Task: estimate the PBEsol+D3 result for the Au2SrSiSe4 (100) surface [I222, #23] (6.6 Å film).
Answer: electron affinity χ 3.06 eV